{"compound": "adsorbate-free Ir(111)", "system": "surface Ir atom (bonded to H and 9 Ir, and to C of the adsorbate; level with the adsorbate-free surface's top heavy atom) beside intact adsorbed RuCp2, adsorbate coverage of 0.98 per nm²", "method": "PBEsol ΔSCF on r2SCAN+rVV10 geometries", "remark": "its lab check passed, but had no case like this; partly dissociated, with a bond stretched by over 18%; at best metastable, as a reacted form is lower", "binding energy of the Ir 4f7/2 photoemission line (zero at the Fermi level, calibrated using one measured line) [eV]": 60.54, "XPS chemical shift of Ir 4f7/2 from the substrate component [eV]": -0.27}